Computed values

Formula  Symmetry  System  experiment  Theory  Remark  Result
BaMg<sub>4</sub>Ge<sub>3</sub>  No. 123  neutral native Ba interstitial (Ba<sub>i</sub>), 32 atoms/cell  -  r2SCAN  -  average DOS within approximately ±0.4 eV of the Fermi level 0.170 states/eV per atom
WPd<sub>12</sub>  No. 204  neutral Pd vacancy (VPd), 26 atoms/cell  -  HSE06  -  average DOS within approximately ±0.4 eV of the Fermi level 0.642 states/eV per atom
RuNi2Cu  P-6m2  -  -  SevenNet-l3i5 (machine-learned potential)  -  atomic volume 12 Å^3/atom
TiNiGeSi  No. 31  (100) face, 3.8 Å thick  -  LDA  -  average DOS within approximately ±0.2 eV of the Fermi level 0.666 states/eV per atom
La6Al2O  Fm-3m  neutral La interstitial, 36-atom cell  -  HSE06  -  average DOS within approximately ±0.4 eV of the Fermi level 0.771 states/eV per atom
AcTlSe<sub>2</sub>  No. 166  (11-20) face, 9.0 Å thick  -  sX-LDA  -  ionization potential 4.7 eV
PdSbF<sub>6</sub>  No. 225  -  -  r2SCAN  -  E<sub>f</sub> -2.0 eV per atom
FeF<sub>2</sub>  -  (001) film, ca. 10 Å thick, outermost fluorine exchanged for hydrogen  -  LDA  -  average DOS within approximately ±0.2 eV of the Fermi level 0.451 states/eV per atom; spin polarisation in the vicinity of the Fermi level -77.75 %; maximum local spin moment 3.651 μB
Co<sub>5</sub>Pd  No. 164  -  -  PET-OMat-S (machine-learned potential)  -  K<sub>0</sub> 178 GPa
Ti<sub>2</sub>W<sub>2</sub>AlC<sub>3</sub>  No. 187  Cd dopant on an Al site (CdAl) (next to 6 Al and 6 W), doped with 25% cadmium  -  optPBE-vdW  -  average DOS within approximately ±0.4 eV of the Fermi level 0.478 states/eV per atom
Ba<sub>2</sub>GeTe<sub>5</sub>  No. 8  -  -  PBEsol  -  average DOS within approximately ±0.4 eV of the Fermi level 0.167 states/eV per atom
HfZrSbAs  No. 187  (11-20) face, 7.7 Å thick  -  r2SCAN  -  calculated electronic band gap 0.0 eV
SnZnGe<sub>2</sub>O<sub>6</sub>  No. 146  neutral Sn vacancy (VSn), 40 atoms/cell  -  r2SCAN  -  average DOS within approximately ±0.4 eV of the Fermi level 0.014 states/eV per atom
Pd<sub>6</sub>NiCu  No. 12  neutral Pd-on-Cu antisite defect (PdCu), 32 atoms/cell  -  BEEF-vdW  -  average DOS within approximately ±0.4 eV of the Fermi level 1.438 states/eV per atom; spin polarisation in the vicinity of the Fermi level -31.17 %; total magnetization of the cell 9.433 μB; maximum local spin moment 0.924 μB
orthorhombic Bi<sub>2</sub>SiO<sub>5</sub>  No. 36  -  -  PBEsol  -  E<sub>f</sub> -1.9 eV per atom
Fe<sub>5</sub>Co  No. 2  -  -  MEAM (force field)  -  G<sub>VRH</sub> 82.93 GPa; isotropic Young's modulus in the Voigt–Reuss–Hill (VRH) scheme 217.0 GPa; Poisson's ratio (Voigt–Reuss–Hill average) 0.308; isotropic aggregate V<sub>P</sub> 6.106 km/s; shear sound speed (polycrystalline) 3.215 km/s; elastic-constant Debye temperature T<sub>D</sub> 471.9 K
Sc<sub>3</sub>As<sub>2</sub>Se  No. 12  -  -  HSEsol  -  average DOS within approximately ±0.4 eV of the Fermi level 0.244 states/eV per atom
Y<sub>3</sub>Cu<sub>4</sub>Si<sub>4</sub>  No. 12  Co dopant on a Cu site (CoCu), 1 in every 12 substituted  -  HSE06  doubtful  substitution energy E<sub>sub</sub> -0.2 eV
In5Al2N2P5  Imm2  neutral H interstitial, 28-atom cell  -  r2SCAN  -  calculated maximum gap around the Fermi energy 0.406 eV; calculated occupied-unoccupied gap 0.000 eV
NaLiPo  No. 129  Cd dopant on a Li site (CdLi), 1 in every 8 substituted  -  PET-MAD-S 1.6 (machine-learned potential)  -  substitution energy E<sub>sub</sub> 1.5 eV
Sc<sub>2</sub>Pt<sub>4</sub>AlGe  No. 38  (010) face, 8.8 Å thick  -  HSE06  -  calculated electronic band gap 0.0 eV
Ti<sub>4</sub>GeSi  No. 124  -  -  MACE-MPA-0 (machine-learned potential)  -  elastic tensor component C<sub>44</sub> 88.64 GPa; Poisson's ratio (Voigt–Reuss–Hill average) 0.275; isotropic aggregate V<sub>P</sub> 7.070 km/s; shear sound speed (polycrystalline) 3.940 km/s; elastic-constant Debye temperature T<sub>D</sub> 520.7 K
full-Heusler MnCo<sub>2</sub>Al  -  Pb dopant on a Mn site (PbMn), 1 in every 8 substituted  -  PBEsol+DMFT  -  largest screened d-shell local moment in the paramagnetic phase 3.292 μB; largest instantaneous d-shell magnetic moment 3.501 μB
Ca<sub>2</sub>RuIrSn<sub>4</sub>  No. 38  Cu dopant on an Ir site (CuIr), 1 in every 4 substituted  -  PBEsol  -  substitution energy E<sub>sub</sub> 0.7 eV
CrPt5  -  (010) film, about 12 Å thick, with Ir for the outermost Pt  -  PBEsol  -  average DOS within approximately ±0.2 eV of the Fermi level 1.153 states/eV per atom; spin polarisation in the vicinity of the Fermi level 27.76 %; maximum local spin moment 1.645 μB
BaSn3S4  Pm  In substituting for Sn (site 3 of 3), 1 in 12  -  HSE06  -  calculated maximum gap around the Fermi energy 0.846 eV; calculated occupied-unoccupied gap 0.000 eV
InSn<sub>5</sub>Ge<sub>6</sub>Si<sub>4</sub>  No. 1  close dopant pair  -  r2SCAN  doubtful: the reference from which the result counts may be unsound  pair interaction energy E<sub>int</sub> (negative values indicate attraction) 0.135 eV
Fe<sub>3</sub>C  No. 62  -  formation enthalpy 0.0648 eV/atom (orthorhombic, 298 K)  MACE-MPA-0 (machine-learned potential)  -  E<sub>f</sub> 0.0 eV per atom
CoNi<sub>2</sub>Cu<sub>3</sub>Al<sub>6</sub>  No. 65  neutral Ni-on-Cu antisite defect (NiCu) (next to 8 Al, 3 Cu and 3 Ni), relative to the pure elements, supercell of 24 atoms  -  r2SCAN+rVV10  -  defect formation energy -0.8 eV
OsTlOCl4  -  P substituting for O in a sheet, 1 in 4  -  LDA  -  vacuum work function 6.5 eV
Mg<sub>3</sub>AgIn<sub>12</sub>  No. 123  neutral In vacancy (VIn) (site 1 of 5), relative to the pure elements, supercell of 32 atoms  -  HSE06  doubtful: it includes the strain energy of another functional's geometry  defect formation energy 0.4 eV
Sr3InRhO6  R-3c  Ru substituting for Rh, 1 in 4  -  r2SCAN  -  total magnetization of the cell 1 μB; maximum local spin moment 0.659 μB